First-principles data

With r²SCAN, we obtain for cubic cadmium monosulfide (F-43m) a calculated energy gap of 1.54 eV. Experiment gives CdS (F-43m) a band gap of 2.48 eV (cubic).

Calculations on CsICl6 (R-3) (-4.5% biaxial strain in the (0001) plane) with PBEsol (remark: doubtful: two programs disagree under PBEsol) yield a directionally averaged hole effective mass (harmonic mean) of 1.972 m_e and an elastic strain energy of 13.58 meV per atom.

With HISS, we obtain for MnLa2CdO6 (R3) (R3 order with 43% unlike pairs) a magnetic moment of 0.30 Bohr magnetons per atom.

With HSE06, we obtain for CuNa5O2Te (P4/mmm) (+3.6% shear strain between [100] and [001]) a calculated energy gap of 2.71 eV.

Calculations on Zr4Ti4ZnAg3 (I4mm) with HSE06 yield a calculated energy gap of 0.00 eV.

With PBEsol, we obtain for Pb2ZrSnO6 (Pmm2) (+2% biaxial strain in the (001) plane) an elastic strain energy of 9.182 meV per atom and an average in-plane stress (σxx + σyy)/2 (tensile > 0) of 5.104 GPa.

Calculations on FePt (Pm-3m) with r2SCAN+SOC (remark: not the ground state) yield a magnetic moment of 1.81 Bohr magnetons per atom. As measured, FePt (L1_0, P4/mmm) has a saturation moment per atom of 1.7 μB (approximate value, magnetometry).

Calculations on CH3Br (P21/c) (on the lattice of CH3Cl) with SOGGA11 yield an electron band mass of 2.02 m_e.

Calculations on CdAsP (C2) with SCAN yield a density of states within about 0.2 eV of the Fermi energy of 0.278 states/eV per atom.

Calculations on TiNbCSi (R3m) with PBEsol yield a formation energy from the elements of -0.66 eV atom⁻¹.

Calculations on auric chloride (P21/c) (-1% biaxial strain in the (001) plane) with GW (G0W0@r2SCAN) yield a calculated energy gap of 3.58 eV.

With EAM (force field), we obtain for NiCu2Co3 (C2/m) a lowest zone-center optical phonon frequency (negative if imaginary) of 126.8 cm^-1.